First-principles data

We ran AM05 on Al<sub>8</sub>N<sub>4</sub>As<sub>3</sub>P (Cm, monoclinic) (remark: doubtful: it includes the strain energy of another functional's geometry) and found that its ΔH<sub>mix</sub> relative to Al<sub>2</sub>NP (Pmn21) and Al<sub>2</sub>NAs (Pmn21) is 2.512 meV/atom.

When Al4N2AsP (Cc) is calculated with HSE (remark: doubtful: it includes the strain energy of another functional's geometry), the ΔH<sub>mix</sub> relative to Al<sub>2</sub>NP (Pmn21) and Al<sub>2</sub>NAs (Pmn21) is 3.263 meV/atom.